{"formula": "a Ge vacancy near the interface of SiO2 on Si0.75Ge0.25(001) strained to Si", "case": "7.7 Å into the Si0.75Ge0.25 from interface 1, at a site bonded to 1 Ge + 3 Si", "xc": "DFT-HSE06", "remark": "one site in one model; not converged with the cell's size; this method missed its lab check", "0/-1 trap level above the Si0.75Ge0.25 valence band edge [eV]": 0.34, "energy from the 0/-1 defect transition level up to the Si0.75Ge0.25 CBM [eV]": 0.57, "trap energy E_T − E_V for the 0/-1 transition, with respect to the a-SiO2 valence band [eV]": 4.06, "E_CBM(a-SiO2) − ε(0/-1) [eV]": 3.41, "-1/-2 trap level above the Si0.75Ge0.25 valence band edge [eV]": 0.65, "energy from the -1/-2 defect transition level up to the Si0.75Ge0.25 CBM [eV]": 0.27}
{"formula": "Si DB (Ge, O and Si back bonds) + S near the interface of HfO2/SiO2 with Si0.75Ge0.25(001) pseudomorphic to Si", "case": "0.6 Å into the Si0.75Ge0.25 from interface 1, the upper (001) face of Si0.75Ge0.25 against SiO2", "xc": "DFT-HSE06", "remark": "one site in one model; a metastable level; a lower structure may be missing; this method missed its lab check", "0/-1 trap level above the Si0.75Ge0.25 valence band edge [eV]": 0.25}